DFT results

| Crystal | Symmetry | System | Theory | Theoretical largest energy gap near the Fermi level [eV] | Theoretical gap between the highest occupied and lowest unoccupied levels [eV] | expt. |
|---|---|---|---|---|---|---|
| monoclinic HfO2 | P21/c | neutral Hf interstitial, 24-atom cell | HSE06@PBE | 3.360 | 0.837 | undoped HfO2 (monoclinic, P21/c): band gap = 5.7 eV |